Calculated properties

## SiOCH, modeled as methylated amorphous SiO2 with 2.8 Si-CH3 and 1.4 OH per nm², reaction O-[C3H9Si]* + MoCl5 → O-MoCl4* + [C3H9Si]Cl at a full inhibitor layer of (dimethylamino)trimethylsilane (bound by SiMe3(NMe2) + H* → SiC3H9* + C2H7N; 0.7 per nm²), simulation cell cross-section 1.45 nm²
HSE06-D3(BJ)//r2SCAN+rVV10 results
remark: not checked against measurements; one patch of a glass that a learned potential made; the slab may have a lower form
ΔE_TS (vs. separated reactants): 1.35 eV
barrier height measured from the adsorbed state: 2.10 eV
reaction energy from the separated reactants to the adsorbed products: -0.80 eV
reaction energy from the separated reactants to the separated products: -0.22 eV

## C (Fd-3m), interstitial N, charge +1, C2 but nearly C2v symmetry, local vibrational mode: the 3rd highest of 3
PBEsol at r2SCAN's lattice results
harmonic frequency: 1413 cm⁻¹

## CHF2O⁻(g) → HCOF(g) + F⁻(g), parent molecule: difluoromethoxy radical
ωB97M-V//ωB97X-D3(BJ) results
remark: not checked against measurements
ΔE of dissociation at 0 K: 1.49 eV

## a-Al2O3 with a surface OH coverage of 7.2 per nm², reaction [C6H6N]* + MoOF4 → F* + [C6H6N]MoOF3 at a full inhibitor layer of aniline (bound by aniline + OH* → C6H6N* + H2O; 4.5 per nm²), less one molecule per cell,, A = 1.11 nm², P = 10 Pa
transition-state theory on optB88-vdW//r2SCAN+rVV10 results
remark: not checked against measurements; from a constrained structure, not a true saddle; in the adsorbed product the ligand only bridges to the surface; its electronic state is in doubt; one patch of a glass that a learned potential made; the slab has a lower form; with estimated vibrations
log10(k_rev/s⁻¹) at 400 °C: 11.6